Calculated properties

[transition-state theory on optB88-vdW//r2SCAN+rVV10 (no better than guessing on published processes)] TiN(111) bearing a full monolayer of O on the next N sites, one third of them capped with H, vs. amorphous HfO2 at 6.7 OH/nm², initial uptake of tetrakis(dimethylamido)hafnium after the inhibitor bis(dimethylamino)dimethylsilane (100 Pa; a layer with a one-molecule gap in each cell wherever it stays), precursor supplied at 10 Pa (remark: r2SCAN+rVV10 missed its lab check on sticking probabilities; first steps on ideal surfaces, not a film's selectivity; one patch of a glass that a learned potential made; this approach missed its lab check on selectivity; uptake on HfO2 may be too high; uptake on oxidised TiN is rough): log10 of the uptake rate on oxidised TiN over that on HfO2 (150 °C) = 0.0, log10 of the uptake rate on oxidised TiN over that on HfO2 (250 °C) = 0.0, log10 of the uptake rate on oxidised TiN over that on HfO2 (350 °C) = 0.0